Simulation summary

[SG4] PbAg2Br4 [C2/m, monoclinic], (110) surface plane, 8.5-Å-thick slab: computed electronic band gap = 2.63 eV
[r2SCAN+rVV10] Al2Ga3As3Sb2 [Cm, monoclinic], (010) surface plane, 4.1-Å-thick slab: computed electronic band gap = 1.75 eV
[HSE06] Al3RuTi2 [P63/mmc, hexagonal], (10-10) surface plane, 4.4-Å-thick slab: computed electronic band gap = 0.00 eV
[BEEF-vdW] Sb4Te3 [R-3m, rhombohedral], (11-20) surface plane, 8.6-Å-thick slab: computed electronic band gap = 0.18 eV
[HISS] Ni3Co3W2 [R32, rhombohedral], (10-10) surface plane, 9.7-Å-thick slab: computed electronic band gap = 0.00 eV
[r2SCAN] Al3Mn, (100) thin film, film thickness ~9 Å: computed electronic band gap = 0.00 eV
[rSCAN] Pt2Zr2Te3Se5 [Pm, monoclinic]: computed electronic band gap = 0.00 eV
[HSEsol] FePdNi4 [C2/m], (100) surface, 15.1 Å film: computed electronic band gap = 0.00 eV
[HSE06] SrAu2Sn2 [P21/m], (010) surface, 9.2 Å film: computed electronic band gap = 0.00 eV
[HSE06] Ru2Te3 [R-3, rhombohedral]: computed electronic band gap = 0.00 eV
[HSE06] Pt4Ti, (001) thin film, thickness: approx. 14 Å, indexing: ordered cell, substitution: Ni for outermost Pt: computed electronic band gap = 0.00 eV
[HSE06] Rh2O3 [Pbcn], (100) surface, 3.6 Å film: computed electronic band gap = 1.80 eV [lab value: bulk Rh2O3 (I, R-3c): band gap = 1.4 eV]
[HSE06] CaPt2AlGe [P4/nmm], (100) surface, 8.2 Å film: computed electronic band gap = 0.00 eV
[r2SCAN] ScZr2Co [Pnma], (100) surface, 6.2 Å film: computed electronic band gap = 0.00 eV
[r2SCAN+D3(BJ)+SOC] Mg3Hf2TiN6 [C2/m], (100) surface, 19.8 Å film: computed electronic band gap = 1.23 eV
[HSE06] Ba3Sr2In4 [P-3m1], (10-11) surface, 13.8 Å film: computed electronic band gap = 0.00 eV